Calculated properties

We ran HSE06@PBE on KNaSbNbO6 (space group F-43m) (-1.5% biaxial strain in the (110) plane) and found that its computed minimum vertical band gap is 4.412 eV.
When Br2 H1 Na1 Zn1 (space group Pmmm, no. 47) (at 5 GPa) is calculated with HSE06@PBE, the computed minimum vertical band gap is 3.465 eV.
We ran LAK on ordered W₀.₅Mo₀.₅O₃ (space group Pm, no. 6) (+2% biaxial strain in the (001) plane) and found that its computed minimum vertical band gap is 2.975 eV.
We ran HSE06@PBE on Al1 La1 O3 (space group P6₃/mmc, no. 194) and found that its computed minimum vertical band gap is 4.900 eV. As measured, Al1 La1 O3 (perovskite, R-3c) has a band gap of 5.6 eV.